Computed values

[harmonic transition-state theory on optB88-vdW//rev-vdW-DF2] *CH2C(CH)O → *CHC(CH)O + *H on the Al/Ru-terminated RuAl(110) facet (remark: the same calculation in rev-vdW-DF2 missed its lab check on barriers): log10 of the forward rate constant in s⁻¹ (200 °C) = 2.2, log10 of the forward rate constant in s⁻¹ (300 °C) = 4.1, log10 of the forward rate constant in s⁻¹ (400 °C) = 5.4, log10 of the backward rate constant in s⁻¹ (300 °C, per site at unit coverages) = 6.3
[harmonic transition-state theory on r2SCAN+rVV10//rev-vdW-DF2] Si2H6_ad + Br_ad → SiH3SiH2_ad + HBr_ad on HfSi(210) (Si-terminated, b < c < a) (remark: the same calculation in rev-vdW-DF2 missed its lab check on barriers; an adsorbate has partly split): log10 of the forward rate constant in s⁻¹ (200 °C, per site at unit coverages) = -5.2, log10 of the forward rate constant in s⁻¹ (300 °C, per site at unit coverages) = -2.0, log10 of the forward rate constant in s⁻¹ (400 °C, per site at unit coverages) = 0.3, log10 of the backward rate constant in s⁻¹ (300 °C, per site at unit coverages) = 8.4
[harmonic transition-state theory on optB88-vdW//rev-vdW-DF2] reaction Ir(MeCp)(chd)* → Ir(chd)* + (MeCp)* on Ir(211) precovered with 7.7 CO per nm², 1.82 nm² cell, chd: 1,3-cyclohexadiene (remark: the same calculation in rev-vdW-DF2 missed its lab check on clean surfaces' barriers; an adsorbate's ring lies on the surface, and has nearly left its metal; may be too fast, as any rise to the separated fragments isn't counted): log10 of the forward rate constant in s⁻¹ (200 °C) = 11.6, log10 of the forward rate constant in s⁻¹ (300 °C) = 11.9, log10 of the forward rate constant in s⁻¹ (400 °C) = 12.1
[harmonic transition-state theory on RPBE//rev-vdW-DF2] H transfer from adsorbed cyclo[CH2CH2CH2CHCH2CH2CHCH] to the Pt(111) surface to form adsorbed cod, cod: 1,5-cyclooctadiene: log10 of the forward rate constant in s⁻¹ (200 °C) = 4.9, log10 of the forward rate constant in s⁻¹ (300 °C) = 6.5, log10 of the forward rate constant in s⁻¹ (400 °C) = 7.6, log10 of the backward rate constant in s⁻¹ (300 °C, per site at unit coverages) = 6.2
[harmonic transition-state theory on r2SCAN+rVV10//rev-vdW-DF2] CH2CHCH2* → CH2CCH2* + H* on Si-terminated NiSi2(111) with 2.6 Si/nm² preadsorbed, 1.15 nm² cell (remark: the same calculation in rev-vdW-DF2 missed its lab check on clean surfaces' barriers; the surface itself rearranges): log10 of the forward rate constant in s⁻¹ (200 °C) = -0.3, log10 of the forward rate constant in s⁻¹ (300 °C) = 2.2, log10 of the forward rate constant in s⁻¹ (400 °C) = 4.0, log10 of the backward rate constant in s⁻¹ (300 °C, per site at unit coverages) = -0.9
[harmonic transition-state theory on RPBE//rev-vdW-DF2] detachment of the C(CHCH3)CHCHCHCH ring from Ru(cyclo[C(CHCH3)CHCHCHCH])* on Ru(0001), with both the ring and Ru remaining adsorbed (remark: an adsorbate's ring lies on the surface, and has nearly left its metal; the barrier may be too low, as DFT didn't follow the whole path): log10 of the forward rate constant in s⁻¹ (200 °C) = 7.9, log10 of the forward rate constant in s⁻¹ (300 °C) = 8.8, log10 of the forward rate constant in s⁻¹ (400 °C) = 9.4
[harmonic transition-state theory on rev-vdW-DF2] reaction Cu(hfac)(cod)* → Cu(CF3C(O)CC(CF3)O)(cod)* + H* on Al-terminated θ-CuAl2(001) precovered with 15.9 Al per nm², 1.83 nm² cell, cod: 1,5-cyclooctadiene, hfac: hexafluoroacetylacetonate (remark: this method missed its lab check on clean surfaces' barriers; the surface itself rearranges; may be too fast, as any rise to the separated fragments isn't counted): log10 of the forward rate constant in s⁻¹ (200 °C) = -10.7, log10 of the forward rate constant in s⁻¹ (300 °C) = -6.6, log10 of the forward rate constant in s⁻¹ (400 °C) = -3.7, log10 of the reaction probability per collision from the gas (300 °C) = -0.4
[harmonic transition-state theory on RPBE//rev-vdW-DF2] reaction Co(Me-amd)2* → Co(CH3NC(CH3)NCH2)(Me-amd)* + H* on Co/Si-terminated CoSi(100) precovered with 10.2 H per nm², 1.56 nm² cell, Me-amd: N,N'-dimethylacetamidinate (remark: the barrier may be far too high, as the path may not begin at the reactant's lowest pose; may be too fast, as any rise to the separated fragments isn't counted): log10 of the forward rate constant in s⁻¹ (200 °C) = -9.2, log10 of the forward rate constant in s⁻¹ (300 °C) = -5.4, log10 of the forward rate constant in s⁻¹ (400 °C) = -2.7
[harmonic transition-state theory on RPBE//rev-vdW-DF2] reaction cyclo[CH(SiI2)CHCHCHCH]* → cyclo[CH(SiI)CHCHCHCH]* + I* on Si-terminated hexagonal MoSi2(10-11) (remark: the surface itself rearranges; the saddle has no imaginary mode on a rigid slab; the barrier may be too low, as DFT didn't follow the whole path): log10 of the forward rate constant in s⁻¹ (200 °C) = 11.3, log10 of the forward rate constant in s⁻¹ (300 °C) = 11.5, log10 of the forward rate constant in s⁻¹ (400 °C) = 11.7, log10 of the backward rate constant in s⁻¹ (300 °C, per site at unit coverages) = 1.2
[harmonic transition-state theory on RPBE//rev-vdW-DF2] reaction Co(acac)2* → Co(CH3C(O)CHC(CH2)O)(acac)* + H* on Si-terminated CoSi2(111) precovered with 8.1 H per nm², 1.49 nm² cell, acac: acetylacetonate (remark: the layer has a lower arrangement that the search missed; may be too fast, as any rise to the separated fragments isn't counted; the reactant is unbound in this method, so this means little): log10 of the forward rate constant in s⁻¹ (200 °C) = 9.8, log10 of the forward rate constant in s⁻¹ (300 °C) = 10.6, log10 of the forward rate constant in s⁻¹ (400 °C) = 11.1
[harmonic transition-state theory on optB88-vdW//rev-vdW-DF2] reaction Al(CH3CH(CH2)CH3)2I* → Al(CH3CH(CH2)CH3)2* + I* on Al-terminated D023-ZrAl3(110) (remark: the same calculation in rev-vdW-DF2 missed its lab check on barriers): log10 of the forward rate constant in s⁻¹ (200 °C) = 9.8, log10 of the forward rate constant in s⁻¹ (300 °C) = 10.4, log10 of the forward rate constant in s⁻¹ (400 °C) = 10.9, log10 of the backward rate constant in s⁻¹ (300 °C, per site at unit coverages) = 6.8, log10 of the reaction probability per collision from the gas (300 °C) = 0.0
[harmonic transition-state theory on rev-vdW-DF2] reaction Rh(acac)3* → Rh(acac)2* + acac* on Al/Rh-terminated RhAl(110), acac: acetylacetonate (remark: this method missed its lab check on barriers; the barrier may be far too high, as the path may not begin at the reactant's lowest pose; DFT didn't follow the whole path): log10 of the forward rate constant in s⁻¹ (200 °C) = 2.8, log10 of the forward rate constant in s⁻¹ (300 °C) = 4.8, log10 of the forward rate constant in s⁻¹ (400 °C) = 6.3